Simulation summary

formula & symmetry & system & theory & remark & result \\
\hline
Ag2In2SnSb & P-4m2 & - & DFT-PBEsol & - & resistivity times mean free path, ρλ (in the basal plane) 12.44 10⁻¹⁶ Ω m²; resistivity times mean free path, ρλ (along c) 12.45 10⁻¹⁶ Ω m²; Poisson's ratio (Hill average) 0.460 \\
Zn2SbBr & I-42d & - & DFT-HSE06 & - & calculated band gap 1.8 eV \\
In3Al2P2As3 & R3m & +1% biaxial strain in the (0001) plane, other dimensions held & DFT-HSE06 & without LO-TO splitting & top optical phonon 431 cm-1 \\
Hf2ZrVN4 & P4mm & on the lattice of Hf2ZrTiN4 & DFT-PBEsol & - & density of states within about 0.2 eV of the Fermi level 0.498 states/eV per atom; spin polarisation near the Fermi level 26.85 %; largest spin moment on one atom 0.998 μB \\
TaIrPtNi & I-4m2 & - & MACE-MPA-0 (machine-learned potential) & without LO-TO splitting & top optical phonon 199 cm-1 \\
CuHf3N4 & Pm-3m & - & PET-MAD-S 1.6 (machine-learned potential) & - & shear modulus (Hill average) 152.8 GPa; Young's modulus (Hill average) 386.3 GPa; elastic constant C11 538.0 GPa; elastic constant C12 140.3 GPa; elastic constant C44 128.0 GPa; Poisson's ratio (Hill average) 0.264 \\
wurtzite-derived Mg2PN3 & - & +1% uniaxial strain along [001] & DFT-HSE06 & - & calculated smallest direct gap 5.837 eV \\
Cu2Sc2STe3 & C2 & - & DFT-HSE06 & - & calculated band gap 0.4 eV \\
Hf4PdZn & Cmmm & - & AM05 & - & density of states within about 0.2 eV of the Fermi level 0.475 states/eV per atom \\
LiIn2AsTe2 & I-4m2 & - & DFT-r2SCAN & - & mean electron mass 0.11 m_e \\
Pt5Pd & P2/m & - & OFR2 & - & volume 15 Å³/atom \\
CdSiPBi & I212121 & -1.2% uniaxial strain along [010] & PET-OMat-S (machine-learned potential) & without LO-TO splitting & top optical phonon 393 cm-1 \\
Ti2NbBi & P4/mmm & - & DFT-r2SCAN & without LO-TO splitting & top optical phonon 246 cm-1 \\
Hf2CCd & R3m & on the lattice of Hf2CSn & DFT-r2SCAN & - & resistivity times mean free path, ρλ (in the basal plane) 12.47 10⁻¹⁶ Ω m²; resistivity times mean free path, ρλ (along c) 29.72 10⁻¹⁶ Ω m² \\
RbAuI2 & P63/mmc & - & PET-OMAD-S (machine-learned potential) & - & lowest optical phonon at the zone centre (negative if imaginary) 16.38 cm⁻¹ \\
V2CO & I41/amd & - & DFT-HSE06 & - & density of states within about 0.2 eV of the Fermi level 0.538 states/eV per atom \\